Computed values

1. KAgF<sub>2</sub> (space group No. 51): PET-MAD-S 1.6 (machine-learned potential) mean atomic volume 16 Å³ per atom
2. Rb<sub>2</sub>SiF<sub>6</sub> (rubidium fluosilicate) (space group No. 225), (110) facet, d<sub>slab</sub> = 5.9 Å: r2SCAN meta-GGA E<sub>vac</sub> − E<sub>CBM</sub> 0.8 eV
3. Zr<sub>6</sub>MoRh(100) slab (space group No. 139), d<sub>slab</sub> = 7.0 Å: r2SCAN meta-GGA D(E) averaged from about 0.2 eV below to about 0.2 eV above E<sub>F</sub> 0.840 states/eV per atom
4. PbZrO<sub>3</sub> (lead zirconium oxide) (space group No. 74), Cu<sub>Pb</sub>, substituted fraction x = 1/8: LC-ωPBE (remark: doubtful) theoretical width of the largest electronic gap close to E<sub>F</sub> 5.496 eV